DFT results

compound	space group	method	Eg(surface)/Eg(bulk) with the same functional [%]
HgIn2Se4	I-42m	derived from a search for surface states (r²SCAN)	90